DFT (r2SCAN) run on amorphous mixed oxide of indium, gallium and zinc in the atomic proportions 1:4:1, 102 O atoms, defect-free, quenched sample 3 (remark: not checked against measurements; a learned potential made the glass) finished: standard deviation of the initial-state O 1s core-level shift across atoms = 0.29 eV, min. O 1s ΔE_B (initial state, vs. mean) = -0.62 eV, maximum initial-state O 1s binding-energy shift relative to the mean over these atoms = 0.74 eV